- bare monoclinic WO3(001) substrate, ordered monolayer of the carboxylic acid C13H10O2 (R-COOH → RCOO* + H*, R = biphenyl-4-yl, H* on a surface anion), 3.69 molecules per nm², 2 per cell: rev-vdW-DF2 (remark: protons moved, so the layer isn't quite the equation's product) mean molecule–substrate bond count 1 per molecule, mean bond length between adsorbate O and surface W 2.27 Å
- bare monoclinic HfO2(001) substrate, ordered monolayer of the phosphonic acid C6H7O3P (R-PO(OH)2 → RPO3H* + H*, R = phenyl, H* on a surface anion), 2.53 molecules per nm², 2 per cell: rev-vdW-DF2 (remark: protons moved, so the layer isn't quite the equation's product; includes a rearrangement of the surface) mean molecule–substrate bond count 4 per molecule, mean bond length between adsorbate O and surface Hf 2.24 Å
- bare Cu(111) substrate, ordered monolayer of the carboxylic acid C7HF5O2 (R-COOH → RCOO* + ½ H2, R = pentafluorophenyl), 3.64 molecules per nm², 2 per cell: rev-vdW-DF2 mean molecule–substrate bond count 2.5 per molecule, mean bond length between adsorbate O and surface Cu 2.07 Å
- bare W(110) substrate, ordered monolayer of the alkyne C8H6 (R-C≡CH → RCC* + ½ H2, R = phenyl), 3.54 molecules per nm², 1 per cell: rev-vdW-DF2 mean molecule–substrate bond count 6 per molecule, mean bond length between adsorbate C and surface W 2.21 Å
- clean alpha-Al2O3 (0001), ordered monolayer of the phosphonic acid C2H7O3P (R-PO(OH)2 → RPO3H* + H*, R = ethyl, H* on a surface anion), 3.41 molecules per nm², 2 per cell: rev-vdW-DF2 (remark: protons moved, so the layer isn't quite the equation's product; includes a rearrangement of the surface) mean molecule–substrate bond count 2 per molecule, mean bond length between adsorbate O and surface Al 1.81 Å
- bare Mo(110), ordered monolayer of the phosphonic acid C6H7O3P (R-PO(OH)2 → RPO3* + H2, R = phenyl), 4.09 molecules per nm², 2 per cell: rev-vdW-DF2 mean molecule–substrate bond count 4 per molecule, mean bond length between adsorbate O and surface Mo 2.17 Å
- clean Cu2O(111) surface, ordered monolayer of the phosphonic acid C2H7O3P (R-PO(OH)2 → RPO3H* + H*, R = ethyl, H* on a surface anion), 3.23 molecules per nm², 1 per cell: rev-vdW-DF2 (remark: a non-stoichiometric surface may be more stable; includes a rearrangement of the surface) mean molecule–substrate bond count 1 per molecule, O(molecule)–Cu(surface) bond length 1.85 Å
- α-cristobalite SiO2(101) (4.9 single silanols/nm²), ordered monolayer of the silanetriol C6H8O3Si (O-H* + R-Si(OH)3 → O-Si(OH)2R* + H2O, R = phenyl), 4.9 molecules per nm², 2 per cell: rev-vdW-DF2 (remark: the silanes aren't cross-linked; includes a rearrangement of the surface) mean molecule–substrate bond count 1 per molecule, mean bond length between adsorbate Si and surface O 1.67 Å